InSb4Te7 (space group P-3m1, no. 164), +1.6% biaxial strain in the (0001) plane
functional: optB88-vdW
density of states within about 0.4 eV of the Fermi level: 0.269 states/eV per atom

Zr2CuAl (space group P4/mmm, no. 123)
functional: DFT-PBEsol
bulk modulus: 118 GPa

Ca5Pb4Al (space group P4/mmm, no. 123), at 2 GPa
functional: r²SCAN+rVV10
density of states within about 0.2 eV of the Fermi level: 0.342 states/eV per atom

Sn2Te3 (space group R-3m)
functional: DFT (LDA)
remark: doubtful: it includes the strain energy of another functional's geometry
formation energy: -0.14 eV/atom

Ba2Au5Sb2P (space group P-4m2, no. 115)
functional: rSCAN
remark: doubtful: it includes the strain energy of another functional's geometry
formation energy: -0.52 eV/atom

Sn3Hg3Se2Te4 (space group Cm, no. 8)
functional: MS0
density of states within about 0.4 eV of the Fermi level: 0.385 states/eV per atom

ScTiGeN (space group P-3m1, no. 164)
functional: TPSS
density of states within about 0.2 eV of the Fermi level: 0.526 states/eV per atom

ZrPdSi (space group Pnma, no. 62)
functional: DFT-PBEsol
volume: 16.1 Å³/atom

Cu4InGaAl2S8 (space group Amm2, no. 38)
functional: M06-HF
onset of strong absorption (10 per μm): 8.140 eV
reflectance at 589 nm: 10.33 %
refractive index at 589 nm: 1.947
extinction coefficient at 589 nm: 0.000
refractive index at 193 nm: 2.161
extinction coefficient at 193 nm: 0.000

MnAl2TiO6 (space group R3), +1% biaxial strain in the (0001) plane, other dimensions held
functional: SevenNet-l3i5 (machine-learned potential)
remark: not the ground state
energy relative to the unstrained cell: 3.046 meV/atom
mean in-plane stress, positive in tension: 4.858 GPa

EuPtAl2 (space group Cmcm)
functional: HSEsol
magnetic moment: 1.81 μB/atom

Pd2TeSeS2 (space group P1, no. 1), -1% biaxial strain in the (001) plane
functional: DFT-r2SCAN
longest distance from Te to its first shell of neighbours: 2.583 Å
strain normal to the (001) plane: 1.907 %

In4NP2As (space group Pm, no. 6)
functional: DFT-r2SCAN
bulk modulus: 74 GPa

Sn5SSe3Te (space group I4mm, no. 107), +2% uniaxial strain along [001]
functional: HSE03
theoretical smallest direct gap: 0.280 eV

NaMgSbCl6 (space group P312, no. 149)
functional: DFT (LDA)
electron effective mass: 0.95 m_e

RbZrBr3 (space group P63/mmc)
functional: DFT-PBEsol
density: 4.532 g/cm³
mean distance to the nearest neighbour: 2.930 Å
lattice constant a: 7.835 Å
mean distance from the Zr site to its 8 nearest neighbours: 2.790 Å